Formula	Space group	System	Theory	Remark	Substitution energy [eV]
Sc$_5$Si$_3$	No. 193	lutetium on the scandium site (Lu$_\text{Sc}$) (15-fold site), 1 in 30	optB88-vdW	doubtful: it includes the strain energy of another functional's geometry	0.12